Computed values

- BaK2MgO8P2 (P-3m1): r²SCAN cell parameter a 5.425 Å, c 7.220 Å, density 3.878 g cm⁻³, mean distance to the closest neighbouring atom 1.827 Å, shortest bond length from Mg to its first coordination sphere 2.109 Å, maximum first-shell bond length around magnesium 2.109 Å